First-principles data

formula; symmetry; system; functional; result; measured
NaYSe₂; R3̄m, no. 166; -; PBEsol; "theoretical density 4.489 g/cc; mean nearest-neighbor separation 2.885 Å; a-axis lattice constant 4.087 Å; lattice parameter c 20.70 Å; ⟨d⟩ from the Y site to its 6 NNs 2.845 Å"; a = 4.118, c = 20.82 Å (NaFeO2 type)
ZrAgCuAl; P4mm, no. 99; -; PBEsol; "theoretical density 7.451 g/cc; mean nearest-neighbor separation 2.665 Å; a-axis lattice constant 3.049 Å; lattice parameter c 6.943 Å; ⟨d⟩ from the Zr site to its 12 NNs 2.984 Å"; -
Al₂InN₃; P3̄m1, no. 164; -; PBEsol; "theoretical density 6.016 g/cc; mean nearest-neighbor separation 2.097 Å; a-axis lattice constant 3.003 Å; lattice parameter c 7.450 Å; ⟨d⟩ from the Al site to its 6 NNs 2.072 Å"; -
trigonal trimagnesium dibismuthide; -; -; PBEsol; "theoretical density 5.918 g/cc; mean nearest-neighbor separation 2.957 Å; a-axis lattice constant 4.662 Å; lattice parameter c 7.317 Å; ⟨d⟩ from the Bi site to its 7 NNs 3.019 Å"; density = 5.945 g/cm³ (298 K), a = 4.666, c = 7.401 Å (D5_2 (La2O3 type))
Al3NAs2; I-4m2; -; PBEsol; "theoretical density 3.829 g/cc; mean nearest-neighbor separation 2.213 Å; a-axis lattice constant 3.743 Å; lattice parameter c 15.15 Å; mean radius of the first coordination shell around the aluminum site 2.213 Å"; -
alpha-quartz BeF2; P3121; -; r2SCAN; "theoretical density 2.416 g/cc; shortest interatomic distance involving Be 1.546 Å"; BeF2 (amorphous, vitreous): density = 2 g/cm³
antifluorite dipotassium selenide; Fm3̄m, no. 225; -; r2SCAN; "theoretical density 2.300 g/cc; mean nearest-neighbor separation 3.328 Å; a-axis lattice constant 7.685 Å; ⟨d⟩ from the Se site to its 8 NNs 3.328 Å"; density = 2.29 g/cm³, a = 7.692 Å (antifluorite)
AlB2-type titanium diboride; -; -; PBEsol; "theoretical density 4.593 g/cc; mean nearest-neighbor separation 1.948 Å; a-axis lattice constant 3.018 Å; lattice parameter c 3.185 Å; ⟨d⟩ from the Ti site to its 12 NNs 2.360 Å"; density = 4.5 g/cm³ (pore-free), a = 3.03 Å (hexagonal)
Pd (palladium); -; (001) biaxial strain, ε = +2.25%; PBEsol; "theoretical density 12.04 g/cc; mean nearest-neighbor separation 2.724 Å; minimum distance from Pd to its nearest neighbors 2.724 Å; distance from palladium to the furthest atom in its first coordination sphere 2.801 Å; lattice strain perpendicular to the (001) planes -3.441 %"; unstrained Pd (Fm-3m): density = 12 g/cm³ (at STP)
WC-type tantalum(IV) carbide; -; -; PBEsol; "theoretical density 14.16 g/cc; mean nearest-neighbor separation 2.256 Å; a-axis lattice constant 3.024 Å; lattice parameter c 2.856 Å; ⟨d⟩ from the Ta site to its 6 NNs 2.256 Å"; TaC (rock salt, Fm-3m): density = 14800 kg/m³
Ba₂ZnTeO₆; Fm3̄m, no. 225; -; PBEsol; "theoretical density 7.002 g/cc; mean nearest-neighbor separation 2.149 Å; a-axis lattice constant 8.116 Å; ⟨d⟩ from the Te site to its 6 NNs 1.949 Å"; -
Ta (elemental tantalum); Im3̄m, no. 229; (001) biaxial strain, ε = -0.5%; PBEsol; "theoretical density 17.07 g/cc; mean nearest-neighbor separation 2.838 Å; minimum distance from Ta to its nearest neighbors 2.838 Å; distance from tantalum to the furthest atom in its first coordination sphere 2.838 Å; lattice strain perpendicular to the (001) planes 0.612 %"; unstrained Ta (Im-3m): density = 16.6 g/cm³ (bulk)